Simulation summary

* monoclinic La₃BiPN (P2₁/m): r²SCAN+rVV10 ⟨q_Bader⟩(La) 1.68 e, ⟨q_Bader⟩(Bi) -1.64 e, ⟨q_Bader⟩(P) -1.73 e, ⟨q_Bader⟩(N) -1.67 e
* orthorhombic In₂Sn₄Bi (Cmmm): DFT-r2SCAN ⟨q_Bader⟩(In) 0.09 e, ⟨q_Bader⟩(Sn) -0.03 e, ⟨q_Bader⟩(Bi) -0.07 e
* Tl3GaTh2Te6 (C2/m): r²SCAN+rVV10 ⟨q_Bader⟩(Tl) 0.48 e, ⟨q_Bader⟩(Ga) 0.43 e, ⟨q_Bader⟩(Th) 1.99 e, ⟨q_Bader⟩(Te) -0.97 e
* orthorhombic Co₃PdPt₄ (Cmmm): DFT-r2SCAN ⟨q_Bader⟩(Co) 0.64 e, ⟨q_Bader⟩(Pd) -0.03 e, ⟨q_Bader⟩(Pt) -0.47 e
* angelellite (Fe₄O₃(AsO₄)₂): r²SCAN+U ⟨q_Bader⟩(Fe) 1.96 e, ⟨q_Bader⟩(As) 2.85 e, ⟨q_Bader⟩(O) -1.23 e
* tetragonal AgPdInF₆ (P4₂nm): DFT-r2SCAN ⟨q_Bader⟩(Ag) 0.83 e, ⟨q_Bader⟩(Pd) 1.35 e, ⟨q_Bader⟩(In) 2.20 e, ⟨q_Bader⟩(F) -0.73 e
* Zr2Mn3Fe (C2): DFT-r2SCAN ⟨q_Bader⟩(Zr) 1.21 e, ⟨q_Bader⟩(Mn) -0.51 e, ⟨q_Bader⟩(Fe) -0.88 e
* tetragonal Ba₃SrCa₂ (P4/mmm): DFT-r2SCAN ⟨q_Bader⟩(Ba) 0.59 e, ⟨q_Bader⟩(Sr) -0.23 e, ⟨q_Bader⟩(Ca) -0.77 e
* orthorhombic Sc₂Ni₂In (Cmmm): DFT-r2SCAN ⟨q_Bader⟩(Sc) 1.52 e, ⟨q_Bader⟩(Ni) -1.12 e, ⟨q_Bader⟩(In) -0.80 e
* tetragonal Rb₂OsBr₆ (I4/mmm): r²SCAN+rVV10 ⟨q_Bader⟩(Rb) 0.86 e, ⟨q_Bader⟩(Os) 1.14 e, ⟨q_Bader⟩(Br) -0.48 e
* orthorhombic MgAg₆Zn₆ (Immm): DFT-r2SCAN ⟨q_Bader⟩(Mg) 1.58 e, ⟨q_Bader⟩(Ag) -0.37 e, ⟨q_Bader⟩(Zn) 0.10 e
* orthorhombic NaLa₂GaS₅ (Cmc2₁): DFT-r2SCAN ⟨q_Bader⟩(Na) 0.85 e, ⟨q_Bader⟩(La) 1.94 e, ⟨q_Bader⟩(Ga) 1.28 e, ⟨q_Bader⟩(S) -1.20 e
* orthorhombic germanium diselenide (Ibam): r²SCAN+rVV10 ⟨q_Bader⟩(Ge) 1.05 e, ⟨q_Bader⟩(Se) -0.52 e
* ScPdAl2 (Cmcm): DFT-r2SCAN ⟨q_Bader⟩(Sc) 1.55 e, ⟨q_Bader⟩(Pd) -3.33 e, ⟨q_Bader⟩(Al) 0.89 e
* orthorhombic Be₄H₇Br (Pmn2₁): DFT-r2SCAN ⟨q_Bader⟩(Be) 1.67 e, ⟨q_Bader⟩(H) -0.84 e, ⟨q_Bader⟩(Br) -0.82 e
* monoclinic Cs₆TeI₂Br₂ (C2/m): r²SCAN+rVV10 ⟨q_Bader⟩(Cs) 0.80 e, ⟨q_Bader⟩(Te) -1.45 e, ⟨q_Bader⟩(I) -0.83 e, ⟨q_Bader⟩(Br) -0.84 e
* tetragonal Cs₂(UO₂)₂(SO₄)₃ (P4̄2₁m): DFT-r2SCAN ⟨q_Bader⟩(Cs) 0.94 e, ⟨q_Bader⟩(U) 3.14 e, ⟨q_Bader⟩(S) 4.09 e, ⟨q_Bader⟩(O) -1.28 e
* tetragonal Ti₃V₂Zn (P4/mmm): DFT-r2SCAN ⟨q_Bader⟩(Ti) 0.87 e, ⟨q_Bader⟩(V) -0.70 e, ⟨q_Bader⟩(Zn) -1.19 e
* La2PdAu (Pmc21): DFT-r2SCAN ⟨q_Bader⟩(La) 1.41 e, ⟨q_Bader⟩(Pd) -1.34 e, ⟨q_Bader⟩(Au) -1.48 e
* tetragonal Ir₃Pt (P4/mmm): DFT-r2SCAN ⟨q_Bader⟩(Ir) 0.04 e, ⟨q_Bader⟩(Pt) -0.13 e
* Pt2In2Ga (Immm): DFT-r2SCAN ⟨q_Bader⟩(Pt) -1.08 e, ⟨q_Bader⟩(In) 0.77 e, ⟨q_Bader⟩(Ga) 0.63 e
* monoclinic Ba₆P₂NBr₃ (C2/m): r²SCAN+rVV10 ⟨q_Bader⟩(Ba) 1.36 e, ⟨q_Bader⟩(P) -1.86 e, ⟨q_Bader⟩(N) -1.89 e, ⟨q_Bader⟩(Br) -0.84 e
* TiMn5Al4 (P4/mmm): DFT-r2SCAN ⟨q_Bader⟩(Ti) 1.07 e, ⟨q_Bader⟩(Mn) -0.62 e, ⟨q_Bader⟩(Al) 0.51 e
* Ca2PdZn6 (P-3m1): DFT-r2SCAN ⟨q_Bader⟩(Ca) 1.36 e, ⟨q_Bader⟩(Pd) -1.10 e, ⟨q_Bader⟩(Zn) -0.27 e